DFT results

According to RPBE ΔSCF on r²SCAN+rVV10 geometries, a Si atom (in SiH2; bonded to 2 H, and to 2 Ru of the surface) of reacted SiH4 (split into SiH2 (on Ru) and 2 × H (on Ru)) on clean RuAl(110) surface (coverage 1.00 per nm²) (remark: its lab check passed, but had no case like this; other products may be lower) has a Si 2p3/2 binding energy (referenced to the Fermi level, calibrated to one measured line) of 98.82 eV.
At the rev-vdW-DF2 level, the reaction Cu(dmap)* + H* → Cu* + Hdmap* on Al-terminated θ-CuAl2(001) (Hdmap: 1-dimethylamino-2-propanol, dmap: 1-dimethylamino-2-propoxide) (remark: this method puts whole depositions too far uphill; the surface itself rearranges) shows a reaction energy relative to isolated adsorbed species, without coadsorbate interactions of 1.11 eV.
At the r²SCAN with semicore states level, an O atom (bonded to 3 Ga at 1.86 to 1.97 Å) in Ga2O3 with an amorphous structure (defect-free, quenched sample 2) (remark: such values missed their lab check; a learned potential made the glass) shows a ¹⁷O quadrupolar coupling constant C_Q of 6.11 MHz.
According to r²SCAN+rVV10 with HSE06 band edges, a chlorine-on-tellurium substitution in α-molybdenum ditelluride (remark: a further charge may be stable; this method missed its lab check) has a highest stable charge q of 1 e and a lowest charge state that is stable of 0.00 e.
According to r²SCAN with a full core hole, an O atom (of a hydroxyl; neighbours In at 2.18 Å (which has 6 O), In at 2.19 Å (6 O); H at 0.981 Å; 0.98 Å from the defect) at interstitial H (charge +1; as a hydroxyl; nearest metals In at 2.7 Å, In at 2.7 Å, In at 2.7 Å, Ga at 3.0 Å and In at 3.3 Å) in amorphous In-Ga oxide (In:Ga = 1:1) (1 eV broadening, energy scale calibrated to ZnO's measured peak) (remark: not checked against measurements; a learned potential made the glass) has an O K-edge σ_abs at peak 1 of 3 of 0.78 Mb, an O K-edge XAS peak cross-section (peak 2 of 3) of 1.00 Mb and a σ_peak (O K-edge XAS, peak 3 of 3) of 1.26 Mb.
According to RPBE, Sn on Co's site in hcp Co in P63/mmc has a m_loc (solute) of -0.1 μ_B and a ΔM_tot (defective minus pristine cell) of -3.5 μ_B.
According to HSE06 on r²SCAN geometries, an O atom (bonded to 2 In, 1 Ga and 1 Zn; 3.91 Å from the defect) at an O vacancy (charge 0; the missing O was bonded to 1 In, 1 Ga and 2 Zn; nearest metals Zn at 1.4 Å, Zn at 1.7 Å, In at 2.3 Å, Ga at 2.7 Å and Ga at 3.1 Å) in amorphous InGaZnO4 quenched at 3 K/ps (remark: such values missed their lab check; a learned potential made the glass; includes a lasting rearrangement of the glass) has a ¹⁷O quadrupolar coupling constant C_Q of -1.86 MHz.
At the PBE0-D3(BJ)//ωB97X-D3(BJ) level, the gas-phase dissociative electron attachment e⁻ + YHEt2 → YEt2 + H⁻ (remark: not checked against measurements) shows a thermochemical reaction threshold ΔE(0 K) of 2.39 eV.
At the LDA level, wz-AlN:Ca,Hf with 8.33% Ca and 8.33% Hf as percentages of all cation sites ((0001) film at -1% biaxial strain, one quasi-random Al40Ca4Hf4N48 cell, single domain) (remark: the same calculation in r2SCAN+rVV10 missed its lab check) shows a piezoelectric modulus d33,f of a laterally clamped film along the surface normal of 5.47 pm/V.
At the rev-vdW-DF2 level, Sn substituting for Ga in free-standing monolayer GaSe (remark: not checked against measurements) shows a formation energy when neutral (from α-Sn and solid Ga) of 1.52 eV.
At the RPBE//rev-vdW-DF2 level, the elementary step SiHCl2* → SiHCl* + Cl* on the Si-terminated (011) surface of MnP-type RhSi (axes b < a < c) shows a reaction barrier measured from the adsorbed reactant of 0.06 eV.
According to RPBE, grain boundary diffusion of H along the Σ5 (310)[001] symmetric tilt grain boundary in fcc Rh (remark: the same calculation in r2SCAN missed its lab check) has an energy of H in the substitutional position above its ground-state configuration there of 1.09 eV and a ΔE(H_i) relative to the most stable H state there of 0.00 eV.